Simulation summary

Calculations on Au on Si's site next to B on Si's site in diamond cubic Si [Fd-3m] (net spin 1 μB at charge +1 and 2 μB at charge 0) with r²SCAN (remark: the spin is unsure; other motions may carry the capture; the carrier changes its orbital on the way; such barriers missed their lab check, and real ones can be far lower) yield a Marcus capture barrier (hole capture at charge 0) of 0.08 eV.